Computed values

F on O's site in amorphous InGaZnO4 of low density (4.75 g/cm³), at an O site originally bonded to Ga at 1.83 Å, Zn at 2.00 Å, In at 2.06 Å, Fermi level at the conduction band minimum, against ½F2 and ½O2
functional: DFT (r2SCAN)
remark: a learned potential made the glass; not checked against measurements; one site in one model; in a larger cell the conduction band may take its electrons; includes a lasting rearrangement of the glass
formation energy in charge state -1: 0.21 eV

the gas-phase reaction AlH2(hfac) → Al(hfac) + H2, hfac: hexafluoroacetylacetonate
functional: optB88-vdW//ωB97M-V
remark: the same calculation in ωB97M-V missed its lab check on main-group barriers
single-step activation enthalpy at 298 K: 288.5 kJ/mol

hexagonal close-packed elemental ruthenium, Zr substitutional
functional: DFT (PBEsol)
remark: this method missed its lab check
ΔE<sub>f</sub> at a hydrostatic volume change ΔV/V<sub>0</sub> = -1.5%: 209 meV
ΔE<sub>f</sub> at a hydrostatic volume change ΔV/V<sub>0</sub> = +1.5%: -207 meV
change in defect formation energy at -2% biaxial strain in the (001) plane: 337 meV
change in defect formation energy at +2% biaxial strain in the (001) plane: -327 meV
ΔE<sub>f</sub> at -1% strain under uniaxial stress along [100]: 59 meV
ΔE<sub>f</sub> at +1% strain under uniaxial stress along [100]: -62 meV

solid La(C13H23)3 (C13H23 has SMILES C=C(C=C([CH2-])C(C)(C)C)C(C)(C)C), molecular crystal, space group P-1, 2 formula units per primitive cell
functional: rev-vdW-DF2
remark: this method missed its lab check on differences between like compounds; this functional's sublimation energies depend on the pseudopotentials
electronic energy change on sublimation (no vibrational terms): 172.9 kJ/mol
molar enthalpy of sublimation at T = 298 K, taken as the electronic sublimation energy minus 2RT: 168.0 kJ/mol
E(unrelaxed isolated molecule) − E(crystal per molecule): 177.6 kJ/mol
single-molecule energy change on optimisation in vacuo from the solid-state geometry: -4.7 kJ/mol

amorphous multicomponent oxide with In, Ga and Zn cations in a mole ratio of 2:1:3, Zn atom (bonded to 4 O; 3.21 Å from the defect) at interstitial H (charge -1; as a hydroxyl; nearest metals Zn at 2.4 Å, Zn at 2.6 Å, In at 2.7 Å, In at 2.7 Å and Zn at 2.8 Å)
functional: HSE06 on r2SCAN geometries
remark: such values missed their lab check; a learned potential made the glass; it may ionize in a larger cell; metals trap two of the electrons, and in HSE06 such forms are almost never as stable as charge +1; includes a lasting rearrangement of the glass
⁶⁷Zn quadrupolar coupling constant C_Q: 6.5 MHz

HF* dissociation to F* and H* on the Al-terminated Al<sub>3</sub>Ti(110) surface
functional: optB88-vdW//rev-vdW-DF2
remark: the same calculation in rev-vdW-DF2 missed its lab check
transition-state energy relative to the adsorbed reactant: 0.16 eV
transition-state energy referenced to the vapour-phase reactant: -0.11 eV

isolated neutral H–Kr diatomic system, lowest electronic state found, relative to the separate atoms
functional: scalar-relativistic CCSD(T)
remark: not checked against measurements
interaction energy ΔE<sub>int</sub> at 1.2 Å: 4.938 eV
interaction energy ΔE<sub>int</sub> at 1.3 Å: 3.665 eV
interaction energy ΔE<sub>int</sub> at 1.4 Å: 2.742 eV
interaction energy ΔE<sub>int</sub> at 1.5 Å: 2.063 eV
interaction energy ΔE<sub>int</sub> at 1.6 Å: 1.558 eV
interaction energy ΔE<sub>int</sub> at 1.8 Å: 0.893 eV

gas-phase silyl group transfer between WOCl<sub>4</sub> and SiH<sub>4</sub> producing WO(SiH<sub>3</sub>)Cl<sub>3</sub> and HCl
functional: ωB97X-D3(BJ) (ωB97X-V for some structures)
ΔS‡(298 K, 1 bar) relative to separated reactants on the singlet surface: -133.2 J/(mol K)
zero-point energy of the singlet transition state relative to the separated reactants: -2.0 kJ/mol

elementary step Pt(CH<sub>3</sub>)(CO)* → Pt(CH<sub>3</sub>)* + CO* on Si-terminated PtSi(011) (b < a < c setting)
functional: RPBE//rev-vdW-DF2
remark: this method puts whole depositions too far uphill; a pose with a barely broken bond is lower
ΔE<sub>rxn</sub> (species adsorbed separately): 0.62 eV

Ir(111) slab with a p(2×2) array of O adatoms in threefold fcc positions (¼ monolayer), C atom (in CH3AlCl; bonded to 3 H and Al, and to Ir of the surface) of reacted AlMe2Cl (split into CH3AlCl (on Ir and O) and CH3 (on O)), coverage 0.98 per nm²
functional: r2SCAN+rVV10
remark: other products may be lower
shortest C–H bond length: 1.09 angstrom
maximum C–H bond length: 1.11 angstrom
d_C-Al: 2.17 angstrom
adsorbate–substrate bond distance d(C–Ir): 2.18 angstrom
height h above the top non-H atom of the adsorbate-free slab: 1.1 angstrom

gaseous SO(OH)⁺, singlet, cation of: hydroxooxosulfur
functional: ωB97X-D3(BJ)
q<sub>Hirshfeld</sub>(S): 0.81 e
Hirshfeld net atomic charge of the lone O substituent at the central S: -0.06 e
Hirshfeld charge on the hydroxyl group: 0.25 e

gaseous SnMe3(CH2Ph)
functional: PBE0-D3(BJ)
shortest centre–ligand Sn–C bond length: 2.146 angstrom
longest Sn–C coordination distance at the Sn center: 2.177 angstrom
intrinsic atomic orbital (IAO) charge of the central Sn atom: 1.18 e
atoms-in-molecules (AIM) charge of the central Sn atom: 1.60 e

Heusler Ni<sub>2</sub>HfAl
functional: r2SCAN + spin-orbit coupling + Boltzmann transport
remark: the same calculation in r2SCAN missed its lab check; the mean free path is too short for Boltzmann transport to be reliable
phonon-limited electrical resistivity at 295 K: 39.1 uOhm cm
phonon-limited electrical resistivity at 373 K: 49.4 uOhm cm
phonon-limited electrical resistivity at 673 K: 87.1 uOhm cm

gas-phase reaction Hf(CH3O)(MeCp)2(CH3) + SiH3OH → Hf(OSiH3)(CH3O)(MeCp)2 + CH4, second reactant: a molecular model of a lone silanol, in its smallest model; surface modeled: silica
functional: ωB97M-V//ωB97X-D3(BJ)
remark: not checked against measurements
enthalpy of reaction at 298 K: -179.5 kJ/mol
Δ<sub>r</sub>G(100 °C, 1 bar): -167.2 kJ/mol
Δ<sub>r</sub>G(200 °C, 1 bar): -162.9 kJ/mol
Δ<sub>r</sub>G(300 °C, 1 bar): -158.2 kJ/mol
Δ<sub>r</sub>G(400 °C, 1 bar): -153.3 kJ/mol

H/Si(100)-(2×1) at one H per dimer atom, reaction Si-H* + Ru(cymene)(chd) → Si-Ru(cymene)(chd·H)* (Ru(cymene)(chd) = (1,3-cyclohexadiene)(p-cymene)ruthenium), 1.18 nm² cell
functional: HSE06-D3(BJ)//r2SCAN+rVV10
remark: r2SCAN+rVV10 missed its lab check on barriers; a lower path may exist; crowded by its periodic images; the saddle covers only part of the step
activation energy E<sub>a</sub> referenced to the adsorbed state: 1.62 eV

appearance of N⁺ from gaseous CH<sub>2</sub>FCN under electron impact (co-products: CH<sub>2</sub>FC + 2 e⁻), parent molecule: fluoroacetonitrile
functional: B2GP-PLYP-D3(BJ)//ωB97X-D3(BJ)
remark: this method's mean absolute error is over its lab check's limit
thermochemical threshold at 0 K: 23.46 eV

bare Mo(110) slab, reaction MoO2(acac)2 → MoO(acac)2* + O* (MoO2(acac)2 = bis(acetylacetonato)dioxomolybdenum) at a full inhibitor layer of acetylacetone (enol) (bound by Hacac → C5H7O2* + ½ H2; 3.3 per nm²), 1.54 nm² cell, gas at 10 Pa
functional: transition-state theory on optB88-vdW//r2SCAN+rVV10
remark: not checked against measurements; from a constrained structure, not a true saddle; the inhibitors move aside, over an unknown barrier; the product can fall back, so it assumes a further step that takes 1 s; the top may be a constrained point on the way into the layer; with estimated vibrations
log10 of the site-normalised net rate (s⁻¹) at 150 °C, parallel reactions not considered: -12.2
log10 of the site-normalised net rate (s⁻¹) at 250 °C, parallel reactions not considered: -13.4
log10 of the site-normalised net rate (s⁻¹) at 350 °C, parallel reactions not considered: -14.2

O vacancy in the vicinity of the a-InGaZnO<sub>4</sub>/a-SiO<sub>2</sub> interface, 4.2 Å into the amorphous InGaZnO4 from interface 1, at a site bonded to 1 Ga + 2 In
functional: TASK
remark: one site in one model; the glass itself may hold the carrier; a nearby site is lower; a lower state of another sort isn't counted; not converged with the cell's size; a lower structure may be missing; the same calculation in HSE06 missed its lab check
E(+2/0) − E<sub>V</sub>, with E<sub>V</sub> of amorphous InGaZnO<sub>4</sub>: 1.85 eV

layered hexagonal (held flat) AlN with Zn on 6.25% of the cation sites and compensating vacancies on 2.08% of the N sites, stress-free, one quasi-random Al45Zn3N47 cell
functional: r2SCAN+rVV10
effective CN of Al: 4.6
mean Al bond length: 1.941 angstrom
effective CN of Zn: 4.2
mean Zn bond length: 2.036 angstrom
effective CN of N: 4.6
mean N bond length: 1.945 angstrom

gas-phase ligand exchange Ni(CH2CHCH2)Cp + SiH2Cl2 → NiCpCl + SiH2ClCH2CHCH2
functional: ωB97X-D3(BJ)
transition-state entropy relative to the separated reactants at 298 K and 1 bar for the triplet pathway: -159.1 J/(mol K)
change in zero-point energy on going from the free reactants to the triplet transition state: 0.0 kJ/mol

AlN(0001), with NH2 on three in four of the top Al atoms and NH3 on the rest, reaction N-H* + Hf(MeCp)2Me(OMe) → N-Hf(MeCp)2Me* + MeOH (with that N pulled off the surface, so that the unit has no bond to the surface; Hf(MeCp)2Me(OMe) = methoxo(methyl)bis(methylcyclopentadienyl)hafnium), 1.00 nm² cell, gas at 10 Pa
functional: transition-state theory on rev-vdW-DF2//r2SCAN+rVV10
remark: this method missed its lab check on sticking probabilities; a higher saddle may lie on the way; the polar slab has an unscreened field; with estimated vibrations
log k (base 10, k in s⁻¹) for the surface reaction from the adsorbed state at 250 °C: -9.2

gas-phase dissociative electron attachment e⁻ + GeH2(NHMe2) → GeH2⁻ + HNMe2
functional: PBE0-D3(BJ)//ωB97X-D3(BJ)
remark: not checked against measurements
thermochemical threshold at 0 K: 0.09 eV

isolated neutral Mg–V diatomic system, lowest electronic state found
functional: scalar-relativistic r2SCAN
highest occupied molecular orbital energy at a separation of 0.15 Å: -5.50 eV
highest occupied molecular orbital energy at a separation of 0.2 Å: -5.21 eV
highest occupied molecular orbital energy at a separation of 0.25 Å: -4.67 eV
highest occupied molecular orbital energy at a separation of 0.3 Å: -4.29 eV
highest occupied molecular orbital energy at a separation of 0.35 Å: -3.12 eV
highest occupied molecular orbital energy at a separation of 0.4 Å: -3.21 eV

reaction Rh(CH2CHCH2)* + H* → Rh* + CH3CHCH2* on Si-terminated MnP-type RhSi(011) (axes b < a < c)
functional: rev-vdW-DF2
remark: this method puts whole depositions too far uphill
ΔE<sub>rxn</sub> (species adsorbed separately): 0.77 eV

initially bare Cu(111), after adsorbing 13.7 Cl per nm², 0.66 nm² cell
functional: r2SCAN+rVV10
remark: a rebuilt layer, which a real surface needn't reach
mean Bader charge on the unmodified surface, lifted Cu bonded to 4 added Cl: -0.03 e
mean Bader charge on the modified surface, lifted Cu bonded to 4 added Cl: 0.76 e
avg. d(Cu–Cu) of intact backbonds before modification (lifted surface Cu bound to 4 added Cl): 2.518 angstrom
Cu–Cu distance following modification, averaged over the intact back bonds of a lifted surface Cu carrying 4 added Cl: 2.685 angstrom

the gas-phase reaction Al(EtCp)(CH3)2 → AlH(CH3)2 + cyclo[C(CHCH3)CHCHCHCH]
functional: CCSD(T)//PBE0-D3(BJ)
remark: the same calculation in ωB97M-V missed its lab check on main-group barriers; the saddle lies below the separated products; a bond opens before this saddle, over an unknown barrier
single-step activation enthalpy at 298 K: 165.2 kJ/mol

aqueous Si(CH2SiH3)(OH)2-CH2SiH3, before any attack on the bond shown by the dash
functional: B3LYP-D4/C-PCM
Si–C distance to the leaving group: 1.855 angstrom

Cu(hfac)(cod) adsorbed on Al-terminated θ-CuAl2(001), cod: 1,5-cyclooctadiene, hfac: hexafluoroacetylacetonate
functional: detailed balance with unit sticking on r2SCAN+rVV10//rev-vdW-DF2
remark: the same calculation in rev-vdW-DF2 missed its lab check on binding energies; a bond is so stretched that an adsorbate may be little more than its pieces; some starts fell apart, so it may be short-lived
log10(k<sub>d</sub>/s⁻¹) for desorption at 200 °C: -15.3
log10(k<sub>d</sub>/s⁻¹) for desorption at 300 °C: -9.3
log10(k<sub>d</sub>/s⁻¹) for desorption at 400 °C: -5.1

the gas-phase reaction Ge(vinyl)Cl3 → GeHCl3 + C2H2
functional: transition-state theory on CCSD(T)//PBE0-D3(BJ)
remark: not checked against measurements
decadic logarithm of k∞ in s⁻¹ at a temperature of 200 °C: -32.4
decadic logarithm of k∞ in s⁻¹ at a temperature of 300 °C: -24.4
decadic logarithm of k∞ in s⁻¹ at a temperature of 400 °C: -18.7

Pca2₁ HfO<sub>2</sub> with Si on 6.25% of cation sites, the dopants filling neighbouring cation planes one after another along b, stress-free, Hf30Si2O64 cell, uniform polarization reversal with oxygen crossing the cation planes, through Pbcm
functional: HSE06 on r2SCAN+rVV10 geometries
computed E<sub>g</sub> (at the transition state): 5.65 eV

gas-phase dissociative ionization e⁻ + Te(NMe2)(OH) → Te(NMe2) + OH⁺ + 2 e⁻
functional: B2GP-PLYP-D3(BJ)//ωB97X-D3(BJ)
remark: not checked against measurements
thermochemical threshold at 0 K: 15.60 eV

Cr substituting for Mo adjacent to V_S in free-standing monolayer 2H-MoS<sub>2</sub>
functional: hybrid DFT (HSE06)
remark: not checked against measurements
E<sub>bind</sub> (energy cost of separating the pair) for neutral pair from neutral constituents: 0.56 eV